Simulation summary

Calculations on Co2V2O5(SeO3)2 (space group P21/m) with r2SCAN+U yield an energy of formation of -1.6 eV per atom.
Calculations on VH2 (space group I4/mmm) with DFT-r2SCAN yield an energy of formation of -0.3 eV per atom.
With r2SCAN+rVV10, we obtain for alpha-Bi2O2(SeO3) an energy of formation of -1.3 eV per atom. As measured, it has a formation enthalpy of -884.5 kJ/mol, or -1.146 eV/atom (polycrystal, 298.15 K, decomposition equilibrium).
With DFT-r2SCAN, we obtain for TiCuSn (space group P63mc, hexagonal) an energy of formation of -0.2 eV per atom.